| Compound | Symmetry | Case | Theory | Remark | Result | experiment |
|---|---|---|---|---|---|---|
| In4Se3S | - | isolated sheet | GGA-PBE | doubtful | ionization potential 5.99 eV | - |
| NbVCSi | R3m, #160 | - | r²SCAN | - | near-Fermi-level density of states (DOS, window half-width ≈ 0.2 eV) 0.902 states/eV per atom; average Fermi velocity 3.526 10⁵ m/s | - |
| rhombohedral BaTiO3 | - | under biaxial strain of +2% in the (0001) plane, other dimensions fixed | HSE | - | calculated Eg (direct) 4.704 eV | unstrained BaTiO3 (tetragonal, P4mm): smallest direct gap 3.13 eV (single crystal, 298 K, from k^2 extrapolation, optical absorption edge) |
| HfTiRuN3 | P3m1, #156 | - | r²SCAN | doubtful: it includes the strain energy of another functional's geometry | E_form -1.17 eV/atom | - |
| In2PAs | R3m, #160 | - | B3LYP+D3(BJ)-ATM | - | calculated Eg (direct) 1.167 eV | - |
| Ba3Mo2MnO9 | P63/mmc | - | PBE+U | - | largest on-site spin moment 4.590 μ_B | - |
| Li3Ge | Fm-3m, #225 | - | GGA-PBEsol | doubtful | cell volume per atom 14.6 Å3/atom | - |
| Cs2AuCuO2 | C2/m, #12 | - | PBE+U+D4 | without LO-TO splitting | top zone-centre optical mode 557 cm⁻¹ | - |
| 2H-AgNiO2 | P6_3/mmc, #194 | - | GGA-PBEsol | - | magnetic moment per atom 0.17 μ_B/atom | - |
| CdCu3O4 | Pm-3m, #221 | - | PET-OMat-S (machine-learned potential) | - | bulk elastic modulus 157 GPa | - |
| Fe2Co2N | P4/mmm, #123 | - | GGA-PBE | - | E_form -0.02 eV/atom | - |
| Ga2AlAs3 | Cm | - | SevenNet-0 (machine-learned potential) | - | cell volume per atom 23.7 Å3/atom | - |